Calculated properties

| compound | system | theory | remark | reacting H···Br separation at the transition state [angstrom] | reacting Mo···O separation at the transition state [angstrom] | reacting O···H separation at the transition state [angstrom] | reacting Mo···Br separation at the transition state [angstrom] |
|---|---|---|---|---|---|---|---|
| amorphous SiO2 with 4.1 OH per 100 Å² of surface | reaction O-H* + MoO2Br2 → O-MoO2Br* + HBr at a full inhibitor layer of bis(dimethylamino)dimethylsilane (bound by SiMe2(NMe2)2 + H* → SiC4H12N* + C2H7N; 2.1 per nm²), 1.45 nm² cell | r2SCAN+rVV10 | an unconfirmed saddle; one patch of a glass that a learned potential made; the slab has a lower form | 1.53 | 2.04 | 1.42 | 3.59 |